First-principles data

Calculations on the (110) surface of AuInSb (space group F-43m) (7.1 Å film) with LDA (remark: doubtful) yield a work function Φ of 4.7 eV. Calculations on the (100) surface of Sr3Mg2Zn7 (space group C2/m) (14.0 Å film) with r2SCAN yield a work function Φ of 3.0 eV. Calculations on a (101) slab of tetragonal Hf$_{4}$AlP (space group P4/mcc, tetragonal) (d$_{slab}$ = 6.1 Å) with MVS yield a work function Φ of 3.6 eV. Calculations on a (010) slab of orthorhombic CaNbBi$_{2}$O$_{8}$ (space group Cmmm, orthorhombic) (d$_{slab}$ = 10.7 Å) with HSE12 yield a work function Φ of 6.1 eV. Calculations on the (110) surface of MoPt2Cu (space group P4/mmm) (5.8 Å film) with r2SCAN yield a work function Φ of 5.0 eV. With PBEsol, we obtain for a (100) slab of monoclinic YAu$_{3}$Ga$_{2}$ (space group C2/m, monoclinic) (d$_{slab}$ = 22.9 Å) a work function Φ of 4.6 eV. With BLYP, we obtain for a (010)-oriented slab of CoPt$_{3}$Ni$_{3}$ (~7 Å thick, indexed on the ordered crystal's axes, outermost Pt replaced by Pd) a work function Φ of 4.5 eV. With PBEsol, we obtain for the (10-10) surface of Li3TbBi2 (space group P-3m1) (8.0 Å film) a work function Φ of 3.7 eV. Calculations on a (110) slab of monoclinic Ag$_{4}$CuAl$_{3}$ (space group P2/m, monoclinic) (d$_{slab}$ = 9.8 Å) with HSE06 yield a work function Φ of 4.5 eV. Calculations on V$_\text{S}^{0}$ (site 8 of 8) in a sheet of ordered Hf$_{0.25}$Zr$_{0.5}$Ti$_{0.25}$S$_{2}$ (calculated in a cell of 36 atoms) with vdW-DF2 (remark: doubtful) yield a work function Φ of 5.5 eV. Calculations on the (10-10) surface of Ba5Ca (space group P-62m) (6.4 Å film) with r2SCAN (remark: doubtful: the cells may differ in a second way, such as a distortion that only some of them made, so their differences needn't come from the stated change) yield a work function Φ of 2.3 eV. Calculations on a (100) slab of orthorhombic ordered NiGe$_{0.25}$Si$_{0.75}$ (space group Pmn2$_{1}$, orthorhombic) (d$_{slab}$ = 8.3 Å) with PBEsol yield a work function Φ of 4.9 eV. Calculations on the (110) surface of Fe3Co2Ni (space group P4mm) (6.9 Å film) with HSE06 yield a work function Φ of 4.1 eV. Calculations on a (100) slab of tetragonal SrMgZnGa$_{2}$ (space group I$\bar{4}$m2, tetragonal) (d$_{slab}$ = 8.7 Å) with LDA yield a work function Φ of 3.7 eV. Calculations on a (010) slab of orthorhombic CaLa$_{2}$Zn (space group Immm, orthorhombic) (d$_{slab}$ = 10.8 Å) with r2SCAN yield a work function Φ of 2.8 eV. Calculations on a (110) slab of CsCl-type uranium monoantimonide (d$_{slab}$ = 10.4 Å) with rVV10 yield a work function Φ of 4.0 eV. Calculations on a (001) slab of orthorhombic Sc$_{2}$InN (space group Cmcm, orthorhombic) (d$_{slab}$ = 6.7 Å) with MS1 yield a work function Φ of 3.3 eV. Calculations on a (10$\bar{1}$0) slab of hexagonal Sc$_{3}$Zn$_{4}$Si$_{2}$ (space group P$\bar{6}$2m, hexagonal) (d$_{slab}$ = 11.1 Å) with HISS yield a work function Φ of 3.4 eV. Calculations on a (110) slab of tetragonal Rh$_{4}$Pt (space group I4/m, tetragonal) (d$_{slab}$ = 8.5 Å) with LDA yield a work function Φ of 5.1 eV. Calculations on a (110) film of Mn2As (about 8 Å thick, with Cu for the outermost Mn) with optPBE-vdW (remark: doubtful) yield a work function Φ of 4.6 eV. Calculations on a (10$\bar{1}$1) slab of D019 WIr$_{3}$ (d$_{slab}$ = 12.9 Å) with PBEsol yield a work function Φ of 5.0 eV. With PBEsol, we obtain for a (101) slab of tetragonal Ti$_{6}$CBi$_{2}$ (space group I4/mmm, tetragonal) (d$_{slab}$ = 4.8 Å) a work function Φ of 4.0 eV. With PBEsol, we obtain for a (001) slab of monoclinic YNiAu (space group P2$_{1}$/c, monoclinic) (d$_{slab}$ = 3.4 Å) a work function Φ of 3.6 eV. Calculations on the (110) surface of Ni3Te2Se4 (space group C2/m) (14.4 Å film) with LDA yield a work function Φ of 5.3 eV.